First-principles data

Crystal & Space group & Method & Result \\
\hline
Zn₂SnS₄ & I4̄2m, No. 121 & LDA & C44 39.87 GPa; max. Γ phonon freq. (computed cell) 344.4 cm-1; ν_H 0.254; longitudinal wave velocity of the polycrystalline aggregate 4.430 km s⁻¹; isotropic aggregate V_S 2.544 km s⁻¹; Debye temperature from elastic constants 305.3 K \\
Mg3Au2In & P4/mmm & MACE-MPA-0 (machine-learned potential) & C44 27.91 GPa; ν_H 0.331; longitudinal wave velocity of the polycrystalline aggregate 3.167 km s⁻¹; isotropic aggregate V_S 1.591 km s⁻¹; Debye temperature from elastic constants 196.6 K \\
TiTaMo₂ & F4̄3m, No. 216 & r²SCAN & C44 53.30 GPa; ν_H 0.365; longitudinal wave velocity of the polycrystalline aggregate 5.236 km s⁻¹; isotropic aggregate V_S 2.417 km s⁻¹; Debye temperature from elastic constants 320.0 K \\
ZrIrPtZn & I4̄m2, No. 119 & PET-OMat-S (machine-learned potential) & C44 83.01 GPa; ν_H 0.341; longitudinal wave velocity of the polycrystalline aggregate 4.424 km s⁻¹; isotropic aggregate V_S 2.171 km s⁻¹; Debye temperature from elastic constants 286.9 K \\